Task: estimate the DFT (r2SCAN) result for monoclinic Cr₂O₆YZr in P2₁.
Answer: calculated band gap Eg 0.39 eV